According to DD-PBE0 on HSE06 geometries, the nitrogen-vacancy pair (NO–VIn) in c-indium oxide (charge 0, spin 1, on the In site with 6 O at a mean 2.19 Å, about C1 symmetry, nucleus: In with 5 O at 2.09 to 2.18 Å, 3.47 Å from the atom with the most spin) has a ¹¹⁵In nuclear quadrupole coupling constant of 322 MHz and a Voronoi spin population of the atom of 0.009 electrons.